Calculated properties

formula  symmetry  case  method  remark  result  experiment
triclinic Cd₃Hg₃Se₂Te₄  P1, #1  point defect I_{Se} (site 1 of 2), 1/4 substitution  DFT (r2SCAN)  -  lattice constant a 4.634 Å; lattice constant b 7.969 Å; lattice constant c 12.13 Å; mean distance from the doped site to its 4 nearest neighbours 3.155 Å; change in volume per atom 4.270 %  -
orthorhombic ordered Hf₀.₂₅Zr₀.₇₅O₂  Pmm2, #25  point defect Y_{Zr} (site 2 of 2), 1/12 substitution  DFT (PBE)  -  lattice constant a 3.644 Å; lattice constant b 7.269 Å; lattice constant c 5.265 Å; mean distance from the doped site to its 4 nearest neighbours 2.248 Å; change in volume per atom 0.968 %  -
trigonal HfSnS₃Se  P3m1, #156  -  r2SCAN+D3(BJ)  -  lattice constant a 3.671 Å; lattice constant c 11.96 Å  -
rock-salt AgCl  Fm-3m  -  DFT (PBE)  -  lattice constant a 5.605 Å; density 5.407 g/cm³; mean distance to the nearest neighbour 2.802 Å; shortest distance between two atoms 2.802 Å  a = 5.54 Å, density 5.56 g/cm³ (face centered cubic)
cubic manganese sulfide (MnS)  Fm-3m, #225  point defect Cr_{Mn}, x_Cr = 6.25%  DFT (PBEsol)  not the ground state  lattice constant a 4.949 Å; mean distance from the doped site to its 6 nearest neighbours 2.427 Å; change in volume per atom -0.073 %  -
Zr₂AlC MAX phase  -  point defect B_{C}, x_B = 12.5%  DFT (r2SCAN)  -  lattice constant a 3.331 Å; lattice constant c 14.61 Å; mean distance from the doped site to its 6 nearest neighbours 2.343 Å; change in volume per atom 0.931 %  -
Hf₂CSn MAX phase  -  point defect Zr_{Hf}, x_Zr = 25%  DFT (r2SCAN)  -  lattice constant a 3.344 Å; lattice constant c 14.43 Å; mean distance from the doped site to its 3 nearest neighbours 2.322 Å; change in volume per atom 1.171 %  -
BaSrTiSnO6  F-43m  La substituting for Ba, 1 in 4  DFT (LDA)  -  lattice constant a 7.935 Å; mean distance from the doped site to its 12 nearest neighbours 2.727 Å; change in volume per atom -0.448 %  -
W3MoS4Te4  Pm  Br substituting for S (site 2 of 4), 1 in 8  r2SCAN+D3(BJ)  -  lattice constant a 6.082 Å; lattice constant b 3.319 Å; lattice constant c 13.64 Å; mean distance from the doped site to its 3 nearest neighbours 2.599 Å; change in volume per atom 2.192 %  -
monoclinic ordered NbAs₀.₅P₀.₅  Pc, #7  -  DFT (r2SCAN)  -  lattice constant a 4.806 Å; lattice constant b 4.806 Å; lattice constant c 6.274 Å  -
rock-salt strontium sulfide  Fm-3m, #225  point defect O_{S}, 1/16 substitution  DFT (PBEsol)  -  lattice constant a 5.932 Å; mean distance from the doped site to its 6 nearest neighbours 2.797 Å; change in volume per atom -2.251 %  -
Cu2CdSnTe2S2  Fmm2  Ga substituting for Cd, 12.5% Ga  DFT (PBEsol)  -  lattice constant a 8.243 Å; lattice constant b 8.313 Å; lattice constant c 11.54 Å; mean distance from the doped site to its 4 nearest neighbours 2.504 Å; change in volume per atom -0.280 %  -